Computed values

FrCuAs in C2/m was studied in DFT (PBEsol), where its V/N equals 30.9 Å³/atom. the tetragonal Zn7Al (100) surface in #139 (d_slab = 9.7 Å) was studied in r2SCAN meta-GGA, where its vacuum work function equals 4.49 eV.